compound, case, functional, remark, result
hydroxylated monoclinic ZrO2(-111) surface with a bridging OH density of 4.5 nm⁻², "reaction OH* + aniline → NHPh* + H2O (surface group's replacement), 1.33 nm² supercell", HSE06-D3(BJ)//r²SCAN+rVV10, not checked against measurements; the product isn't quite the equation's, "reaction energy ΔE, separated reactants → separated products -0.19 eV; energy of the adsorbed products relative to the separated reactants, before desorption -1.41 eV; energy required to desorb the gaseous product 1.22 eV"
the reaction Al(C2H5)Cl* → Al(C2H5)* + Cl* on Al-terminated RuAl(100), -, optB88-vdW//rev-vdW-DF2, this method puts whole depositions too far uphill, reaction energy for separately adsorbed reactants and products 0.44 eV
bare W(110) surface, "reaction pyrrole → NC4H4* + H* (by N-H scission), surface cell area 1.13 nm²", r²SCAN+rVV10, not checked against measurements, energy of the adsorbed products relative to the separated reactants -3.09 eV
MoOCl2* dissociation to MoOCl* and Cl* on Mo/Si-terminated t-MoSi2(110), -, rev-vdW-DF2, this method puts whole depositions too far uphill, reaction energy for separately adsorbed reactants and products 0.04 eV
reaction iPr-amd* → CH3CH(CH2)NC(CH3)NCH(CH3)CH3* + H* on Co(0001), "iPr-amd: N,N'-diisopropylacetamidinate", RPBE//rev-vdW-DF2, not checked against measurements, reaction energy for separately adsorbed reactants and products 0.35 eV
reaction SiF* + H* → HF* + Si* on Si/Ti-terminated C54-TiSi2(131) (axes a < b < c), -, r²SCAN+rVV10//rev-vdW-DF2, not checked against measurements, reaction energy for separately adsorbed reactants and products 0.61 eV
the reaction CHNH2* → NH2* + CH* on Hf/N-terminated HfN(100), -, rev-vdW-DF2, not checked against measurements; the program warned about an electronic state, reaction energy for separately adsorbed reactants and products -0.60 eV
(CH3)3CN* → CH3C(CH2)(CH3)N* + H* on the Si-terminated tetragonal WSi2(112) surface, -, RPBE//rev-vdW-DF2, not checked against measurements, reaction energy for separately adsorbed reactants and products -0.52 eV
N(CH3)2 ligand loss from adsorbed Al(N(CH3)2)(acac) giving surface-bound Al(acac) and N(CH3)2 species on CoAl(110) (Al/Co-terminated), acac: acetylacetonate, RPBE//rev-vdW-DF2, this method puts whole depositions too far uphill, reaction energy for separately adsorbed reactants and products 0.37 eV
breakdown of Ru(C2H5)(CO) already adsorbed on ruthenium (10-15) into Ru(C2H5)* and CO*, -, r²SCAN+rVV10//rev-vdW-DF2, this method puts whole depositions too far uphill, reaction energy for separately adsorbed reactants and products -0.35 eV
"a-SiC:H (42 at.% H, Si40C44H60)", "reaction Si-CH3 + NH3 → Si-NH2 + CH4 of one molecule with one Si-CH3 bond, at one typical 1.89 Å bond of the attacked SiC4 unit, leaving-group C attached to 3 H and 1 Si, its other bonds at 104°, 109° and 122° to this one", r²SCAN on r²SCAN+rVV10 geometries, the same calculation in r2SCAN+rVV10 missed its lab check on reaction energies; the glass is a bond-switching model, "final-state energy relative to the free reactant molecule and pristine glass (by-product in the gas phase, negative if exoergic) -0.80 eV"
the reaction MoH(Cp)* → Mo(Cp)* + H* on Mo/N-terminated β-Mo2N(001), -, rev-vdW-DF2, this method puts whole depositions too far uphill, reaction energy for separately adsorbed reactants and products 0.36 eV
"amorphous Si2N2O with 1.7 NH2, 3.4 OH and 3.4 NH per nm²", "reaction Ru(tmm)(CO)3 → Ru(tmm)(CO)2* + CO (Ru(tmm)(CO)3 = tricarbonyl(trimethylenemethane)ruthenium), 1.18 nm² cell", r²SCAN+rVV10, not checked against measurements; its edge-sharing tetrahedra may be unusually reactive; one patch of a glass that a learned potential made; the slab has a lower form, "energy of the adsorbed products relative to the separated reactants 0.55 eV; overall reaction energy, separated reactants to separated products 0.80 eV; energy of desorption of the volatile product 0.25 eV"
"unpassivated, adsorbate-free Si(001) surface, 2×1", "reaction SiH3CH3(g) → SiH2CH3* + H* (dissociative adsorption; SiH2CH3 goes to the Ge atom and H to the Si atom) at neighbouring atoms of two dimers in one row (bare Si and bare Ge), 2.36 nm² supercell", RPBE//r²SCAN+rVV10, "not checked against measurements; a state with two lone dangling bonds may have a lower, spin-polarized form", energy of the product relative to the separated reactants -0.93 eV
β-Si3N4(0001) slab carrying 6.0 OH and 6.0 NH surface groups per nm², "reaction O-H* + RuO4 → O-RuO3(OH)*, surface cell area 1.50 nm²", r²SCAN+rVV10, not checked against measurements; the slab has a lower form, "ΔEr for forming the adsorbed products from the non-interacting reactants, with the surface annealed 0.48 eV"
reaction Ni(acac)* → Ni(CH3C(O)CC(CH3)O)* + H* on Al/Ni-terminated NiAl(110), acac: acetylacetonate, optB88-vdW//rev-vdW-DF2, this method puts whole depositions too far uphill, reaction energy for separately adsorbed reactants and products 0.10 eV
the reaction CH3* → CH2* + H* on Al/Rh-terminated RhAl(110), -, r²SCAN+rVV10//rev-vdW-DF2, not checked against measurements, reaction energy for separately adsorbed reactants and products 0.29 eV
SiF2I2* → SiF2I* + I* on Ru/Si-terminated RuSi(110) with the CsCl structure, -, rev-vdW-DF2, "not checked against measurements; an adsorbed state has a lower form, perhaps behind a barrier", reaction energy for separately adsorbed reactants and products -1.89 eV
the reaction HCN* → CN* + H* on Si-terminated IrSi(011) (axes b < a < c), -, optB88-vdW//rev-vdW-DF2, not checked against measurements, reaction energy for separately adsorbed reactants and products 0.04 eV
the reaction CH2OH* → CHOH* + H* on Si-terminated Mo3Si(110), -, rev-vdW-DF2, not checked against measurements, reaction energy for separately adsorbed reactants and products 0.51 eV
breakdown of SiCl2CH3 already adsorbed on copper (111) into CH3* and SiCl2*, -, optB88-vdW//rev-vdW-DF2, not checked against measurements, reaction energy for separately adsorbed reactants and products 1.02 eV
breakdown of Rh(PF3)2 already adsorbed on rhodium (211) into Rh(PF3)* and PF3*, -, rev-vdW-DF2, this method puts whole depositions too far uphill, reaction energy for separately adsorbed reactants and products -0.12 eV
reaction SiN(C(CH3)(NCH3))(CH3)* → Me-amd* + Si* on Sc/Si-terminated ScSi(010) (axes c < a < b), "Me-amd: N,N'-dimethylacetamidinate", r²SCAN+rVV10//rev-vdW-DF2, not checked against measurements; the program warned about an electronic state, reaction energy for separately adsorbed reactants and products -1.27 eV
amorphous InGaZnO4 with 6.9 OH/nm², "reaction O-[C3H9Si]* + HfCl4 → O-HfCl3* + [C3H9Si]Cl at a full inhibitor layer of (dimethylamino)trimethylsilane (bound by SiMe3(NMe2) + H* → SiC3H9* + C2H7N; 3.4 per nm²), less one molecule per cell,, surface cell area 1.16 nm²", HSE06-D3(BJ)//r²SCAN+rVV10, not checked against measurements; includes a rearrangement of the surface; one patch of a glass that a learned potential made; the slab has a lower form, "overall reaction energy, separated reactants to separated products -0.72 eV"
Mo(110) at a terrace loading of 0.9 Br/nm², "etch step *Mo + *Br → MoBr(g) (the Mo is an adatom, and takes Br from the terrace), 1.12 nm² supercell", r²SCAN+rVV10, not checked against measurements, "energy of reaction to the adsorbed products, desorption energy not included 0.44 eV"
SiCl3F* → SiCl2F* + Cl* on the Si-terminated TaSi2(10-12) surface, -, rev-vdW-DF2, not checked against measurements, reaction energy for separately adsorbed reactants and products -0.97 eV
"TiN (100), bare", "reaction benzotriazole → C6H4N3* + H* (by N-H scission, with the H going to the surface's N), surface cell area 1.16 nm²", RPBE//r²SCAN+rVV10, not checked against measurements, energy of the adsorbed products relative to the separated reactants -0.05 eV
Si28B24N54C8H10 model of amorphous SiBCN with 8 at.% hydrogen, "reaction Si-C + NH3 → Si-NH2 + H-C of one molecule with one Si-C bond, minimum from a search over such bonds", PBE0-D3(BJ) on r²SCAN+rVV10 geometries, the same calculation in r2SCAN+rVV10 missed its lab check on reaction energies; the glass is a bond-switching model; this glass's gap and easiest reactions may be those of defects; the attacked bond doesn't fully break, "energy change on reaction, starting from the free gas and the gas-free glass (negative when favoured) -2.65 eV"
TiHCl3(ads) → TiCl3(ads) + H(ads) on Al-terminated γ-TiAl(110), -, rev-vdW-DF2, this method puts whole depositions too far uphill, reaction energy for separately adsorbed reactants and products -0.01 eV
SiF2N(CH3)2(ads) → SiFN(CH3)2(ads) + F(ads) on CoSi(100) with mixed Co/Si termination, -, optB88-vdW//rev-vdW-DF2, not checked against measurements, reaction energy for separately adsorbed reactants and products 0.93 eV
amorphous MoO3 with 4.1 OH per nm² (a model of molybdenum's native oxide), "reaction O-H* + HfCl4 → O-HfCl3* + HCl at a full inhibitor layer of butanethiol (bound by BuSH + OH* → C4H9S* + H2O; 4.1 per nm²), less one molecule per cell,, 1.46 nm² cell", rev-vdW-DF2//r²SCAN+rVV10, not checked against measurements; one patch of a glass that a learned potential made; the separated products may be too high, "overall reaction energy, separated reactants to separated products -0.05 eV"
the reaction Al(CH3CH(CH2)CH3)2I* → Al(CH3CH(CH2)CH3)I* + CH3CH(CH2)CH3* on Al-terminated θ-CuAl2(001), -, optB88-vdW//rev-vdW-DF2, this method puts whole depositions too far uphill, reaction energy for separately adsorbed reactants and products -0.18 eV